Simulation summary

[DFT-r2SCAN] Aurivillius-phase SrBi2Ta2O9 (space group Cmc2_1), Ba_{Bi} center (remark: this charge state isn't settled): Bader charge of the Ba atom (defect charge +3) = 1.63 e, Bader charge of the Ba atom (defect charge -1) = 1.62 e